Computed values

ordered Cd0.8Mg0.2O (I4/m, tetragonal) by DFT (PBEsol) => energy of formation -1.4 eV/atom